First-principles data

Compound  Space group  Theory  E_mix (ref. LaInO3 and BiInO3, both Pnma) [meV per atom]
LaBi3In4O12  Pm  GGA-PBEsol  1.579